DFT results

* NiCl2, sheet: LDA net spin moment 0.7 Bohr magnetons per atom
* silver manganese niobium oxide (AgMn<sub>3</sub>NbO<sub>6</sub>) [R-3c]: r2SCAN net spin moment 0.0 Bohr magnetons per atom
* titanium vanadium oxide (TiVO<sub>4</sub>) [P2<sub>1</sub>/c], -0.5% biaxial strain in the (001) plane: r2SCAN net spin moment 0.2 Bohr magnetons per atom
* lithium palladium iron oxide (LiPd<sub>2</sub>FeO<sub>4</sub>) [C2/m], +3% biaxial strain in the (010) plane: PBEsol net spin moment 0.3 Bohr magnetons per atom
* Rb3NiO3 [P21/c]: r2SCAN net spin moment 0.0 Bohr magnetons per atom
* Co<sub>2</sub>AlO<sub>4</sub> spinel: HSE06 net spin moment 1.0 Bohr magnetons per atom
* vanadium platinum telluride (VPtTe<sub>4</sub>) [P2/m], +0.75% uniaxial strain along [001]: PBE+D3(BJ) net spin moment 0.3 Bohr magnetons per atom
* MnPS<sub>3</sub> [C2/m], -1.5% biaxial strain in the (001) plane: rev-vdW-DF2 net spin moment 0.0 Bohr magnetons per atom
* intermetallic Co<sub>5</sub>Pt<sub>2</sub>Cu [P3m1], +1.5% biaxial strain in the (0001) plane, other dimensions held: r2SCAN net spin moment 1.2 Bohr magnetons per atom
* FePO<sub>3</sub> [C2/m]: LDA+U (remark: not the ground state) net spin moment 0.0 Bohr magnetons per atom
* intermetallic MnFeNi<sub>2</sub> [Pmm2], -1.2% uniaxial strain along [100]: SCAN (remark: doubtful: the result may owe much to the strain of another method's geometry) net spin moment 1.9 Bohr magnetons per atom
* gadolinium bismuth iron oxide (GdBi<sub>3</sub>Fe<sub>4</sub>O<sub>12</sub>) [Pm]: PBE+U net spin moment 0.3 Bohr magnetons per atom
* rutile MoO2 [P42/mnm], at 5 GPa, started as Pnnm: LDA net spin moment 0.4 Bohr magnetons per atom
* strontium cobalt bismuth oxide (SrCo<sub>4</sub>BiO<sub>7</sub>) [Cmc2<sub>1</sub>]: r2SCAN net spin moment 0.0 Bohr magnetons per atom
* NdCd [Pm-3m], +1% biaxial strain in the (110) plane: LAK net spin moment 2.0 Bohr magnetons per atom
* tantalum zirconium chromium nitride (Ta<sub>3</sub>Zr<sub>2</sub>CrN<sub>6</sub>) [P3m1]: PBE net spin moment 0.2 Bohr magnetons per atom
* Mn4GaAlB4 [C2/m], +1.5% biaxial strain in the (010) plane: PBE net spin moment 0.2 Bohr magnetons per atom
* intermetallic TaNbMn<sub>2</sub>Ru<sub>4</sub> [R-3m], -3% biaxial strain in the (0001) plane: PBE net spin moment 1.0 Bohr magnetons per atom
* FeOCl [P2/c], -0.5% uniaxial strain along [100]: LDA net spin moment 0.0 Bohr magnetons per atom
* MnPO<sub>3</sub> [C2/m]: HSE06 net spin moment 0.0 Bohr magnetons per atom
* strontium manganese cobalt oxide (Sr<sub>2</sub>MnCoO<sub>6</sub>) [Fm-3m], -2.4% uniaxial strain along [110]: PBE net spin moment 0.6 Bohr magnetons per atom
* bismuth iron oxide (BiFeO<sub>3</sub>) [R3c], +0.5% biaxial strain in the (0001) plane: PBE (remark: not the ground state) net spin moment 0.8 Bohr magnetons per atom [observed: BiFeO3 (perovskite): saturation moment per atom 0.01 μB (in a saturating field, 5 K, weak ferromagnetism of canted antiferromagnet, epitaxial film, SQUID magnetometry)]
* RuCoSnAl [P4mm], +2% biaxial strain in the (001) plane, other dimensions held: r2SCAN net spin moment 0.2 Bohr magnetons per atom
* CoSn [Pm-3m]: r2SCAN net spin moment 0.5 Bohr magnetons per atom
* copper aluminum chromium selenide (CuAlCr<sub>2</sub>Se<sub>6</sub>) [R3]: LAK net spin moment 0.4 Bohr magnetons per atom
* NbAlCr₂Se₆ [R3]: rSCAN net spin moment 0.4 Bohr magnetons per atom
* cesium rubidium cobalt fluoride (Cs<sub>2</sub>RbCoF<sub>6</sub>) [P-1]: PBE+U net spin moment 0.4 Bohr magnetons per atom
* tetragonal perovskite SrRuO<sub>3</sub> [I4/mcm]: PW91 net spin moment 0.3 Bohr magnetons per atom [observed: SrRuO3 (GdFeO3-type orthorhombic perovskite, Pnma): saturation moment per atom 0.32 μB (approximate)]
* CoFe [Cmm2], +3% biaxial strain in the (010) plane: PBEsol net spin moment 2.1 Bohr magnetons per atom [observed: unstrained CoFe (ordered CsCl type, Pm-3m): saturation moment per atom 2.5 μB (298 K, atomically ordered, approximate value)]
* titanium chromium molybdenum nitride (Ti<sub>3</sub>CrMo<sub>2</sub>N<sub>6</sub>) [P-6], -1.5% biaxial strain in the (0001) plane: PBEsol net spin moment 0.0 Bohr magnetons per atom
* copper cobalt nitride (Cu<sub>3</sub>CoN) [R3m]: PBE net spin moment 0.1 Bohr magnetons per atom
* CdTiH<sub>3</sub>F<sub>3</sub> [Pmmm], -1.2% uniaxial strain along [010]: PBEsol net spin moment 0.0 Bohr magnetons per atom